First-principles data

formula, system, theory, remark, thermodynamically stable charge state for a Fermi energy at the VBM of single-layer MoS2 [e], net charge of the most stable defect state when the Fermi level is aligned with the CBM of the MoS2 monolayer [e]
O vacancy with 2 N in place of 2 O beside it near the interface of amorphous HfO2 on monolayer MoS2, at a depth of 1.1 Å in amorphous HfO2 from interface 1, r2SCAN+rVV10, one site in one model; shallow levels aren't counted; involves a charge at which two N have bonded as N2 or its anion; the defect moves or rebonds away from this site; includes a wider rearrangement of the stack, 6, 0.00